HSE06 on r2SCAN+rVV10 geometries run on paired Sc_Al and V_N at the 180° DW on (10-10) in wz-AlN, inversion domain boundary of zigzag IDB* type, charge state +1, defect occupying (0.333, 0.667, 0) and (-0.333, 0.333, 0) in paraelectric-cell coordinates, wall area per defect 93 Å², wall advancing as a flat plane (remark: not checked against measurements; uncorrected for its images' field, which can attract the wall) finished: Ea for domain-wall motion past the defect (overall, easy direction) = 3.382 eV, overall activation energy for the domain wall to cross the defect, harder direction = 3.415 eV
r2SCAN on r2SCAN+rVV10 geometries run on Fe in place of Ti paired with a vacancy of O at the head-to-tail 90° domain wall on (101) in tetragonal PbTiO3, charge +1, defect at (0.5, 0.5, 0.5) and (0.5, 0.5, 1) of the non-polar parent's cell, one defect per 89 Å² of wall (remark: not checked against measurements; the periodic cell distorts the wall's potential step; uncorrected for its images' field, which can attract the wall; a lower bound) finished: Ea for domain-wall motion past the defect (overall, easy direction) = 0.156 eV, overall activation energy for the domain wall to cross the defect, harder direction = 0.660 eV
HSE06 on r2SCAN+rVV10 geometries run on vacancy–impurity pair (Al vacancy, O on the N site) at the 180° (21-30) domain wall in wurtzite-phase AlN, stepped IDB* (a kink each 2½ cells), propagating through movement of those kinks, net defect charge -2, defect coordinates (0.333, 0.667, 0) and (-0.333, 0.333, 0) referred to the cell of the nonpolar parent phase, one defect in each 82 Å² of wall (remark: not checked against measurements; uncorrected for its images' field, which can attract the wall) finished: Ea for domain-wall motion past the defect (overall, easy direction) = 1.660 eV, overall activation energy for the domain wall to cross the defect, harder direction = 1.763 eV
PBEsol on r2SCAN+rVV10 geometries run on Al in place of Hf paired with a vacancy of O at the 180° domain wall on (010) in polar orthorhombic (Pca21) Hf0.5Zr0.5O2, with the tetragonal pattern reversed and the polar layers in register, which is locally Pbca, cations ordered in planes that alternate along c, charge +1, defect at (0, 0, 0) and (0.25, -0.25, -0.25) of the non-polar parent's cell, 3-fold O site, one defect per 53 Å² of wall, wall moving with oxygen crossing the cation plane (remark: not checked against measurements; a well on the path isn't counted; uncorrected for its images' field, which can attract the wall) finished: Ea for domain-wall motion past the defect (overall, easy direction) = 0.909 eV, overall activation energy for the domain wall to cross the defect, harder direction = 1.599 eV
LDA on r2SCAN+rVV10 geometries run on La_Hf + V_O complex at the (110)-plane 180° domain wall in Pca2₁ orthorhombic HfO2, with the tetragonal pattern reversed and the polar layers in register, charge +1, defect at (0, 0, 0) and (0.25, -0.25, 0.25) of the non-polar parent's cell, 3-fold O site, one defect per 73 Å² of wall, wall moving with oxygen crossing the cation plane (remark: not checked against measurements; the wall slides freely from some places; depends on the cell's width; uncorrected for its images' field, which can attract the wall) finished: Ea for domain-wall motion past the defect (overall, easy direction) = 1.319 eV, overall activation energy for the domain wall to cross the defect, harder direction = 1.319 eV
LDA on r2SCAN+rVV10 geometries run on Mg substituting for Al paired with O substituting for N at the 180° domain wall on (10-10) in wurtzite AlN, inversion domain boundary of zigzag IDB* type, charge state 0, defect occupying (0.333, 0.667, 0) and (-0.333, 0.333, 0) in paraelectric-cell coordinates, wall area per defect 93 Å², wall advancing as a flat plane (remark: not checked against measurements) finished: Ea for domain-wall motion past the defect (overall, easy direction) = 3.186 eV, overall activation energy for the domain wall to cross the defect, harder direction = 3.188 eV, activation energy for motion of an equal area of pristine domain wall = 2.976 eV
HSE06 on r2SCAN+rVV10 geometries run on Y in place of Hf paired with a vacancy of O at the head-to-tail 90° domain wall on (011) in polar orthorhombic (Pca21) HfO2, a twin that exchanges b and c, by the operation (a,c,b), charge +1, defect at (0.5, 0, 0.5) and (0.25, -0.25, 0.75) of the non-polar parent's cell, 3-fold O site, one defect per 74 Å² of wall, wall moving with oxygen staying in its cation tetrahedron (remark: not checked against measurements; the periodic cell distorts the wall's potential step; the wall slides freely from some places; only estimated from the clean wall's barrier; uncorrected for its images' field, which can attract the wall) finished: Ea for domain-wall motion past the defect (overall, easy direction) = 0.938 eV, overall activation energy for the domain wall to cross the defect, harder direction = 1.025 eV
LDA on r2SCAN+rVV10 geometries run on Ce in place of Hf at the head-to-tail 90° domain wall on (011) in polar orthorhombic (Pca21) HfO2, a twin that exchanges b and c, by the operation (a,c,b), charge 0, defect at (0, 0, 0) of the non-polar parent's cell, one defect per 74 Å² of wall, wall moving with oxygen staying in its cation tetrahedron (remark: not checked against measurements; the wall slides freely from some places) finished: Ea for domain-wall motion past the defect (overall, easy direction) = 0.208 eV, overall activation energy for the domain wall to cross the defect, harder direction = 0.281 eV
PBEsol on r2SCAN+rVV10 geometries run on Y_Hf + V_O complex at the (100)-plane 180° domain wall in Pca2₁ orthorhombic Hf0.5Zr0.5O2, tetragonal motif retained, polar layers lined up, [001] layered cation order, net defect charge +1 e, frac. coords (0, 0, 0) and (0.25, -0.25, 0.25) in the nonpolar parent, O site (CN 3), 51 Å² of DW per defect, DW migration via O displacement within its own cation tetrahedron (remark: not checked against measurements; the defect changes its form as the wall passes; a layer can be half reversed, so the wall's places are only nominal; the wall slides freely from some places; the fixed cell favours places midway through a step; depends on the cell's width; uncorrected for its images' field, which can attract the wall) finished: Ea for domain-wall motion past the defect (overall, easy direction) = 0.838 eV, overall activation energy for the domain wall to cross the defect, harder direction = 0.969 eV
PBEsol on r2SCAN+rVV10 geometries run on La in place of Hf at the 180° domain wall on (100) in polar orthorhombic (Pca21) Hf0.5Zr0.5O2, with the tetragonal pattern reversed and the polar layers in register, cations ordered in planes that alternate along c, charge -1, defect at (0, 0, 0) of the non-polar parent's cell, one defect per 51 Å² of wall, wall moving with oxygen crossing the cation plane (remark: not checked against measurements; the wall slides freely from some places; uncorrected for its images' field, which can attract the wall) finished: Ea for domain-wall motion past the defect (overall, easy direction) = 0.460 eV, overall activation energy for the domain wall to cross the defect, harder direction = 0.518 eV
r2SCAN on r2SCAN+rVV10 geometries run on 180° domain wall on (100) in ferroelectric orthorhombic Pca2_1 ZrO2 with Al substituted for Zr at the wall, with the tetragonal pattern reversed and the polar layers in register, charge -1, defect at (0, 0, 0) of the non-polar parent's cell, one defect per 51 Å² of wall, wall moving with oxygen crossing the cation plane (remark: not checked against measurements; the wall slides freely from some places; uncorrected for its images' field, which can attract the wall) finished: Ea for domain-wall motion past the defect (overall, easy direction) = 0.300 eV, overall activation energy for the domain wall to cross the defect, harder direction = 0.462 eV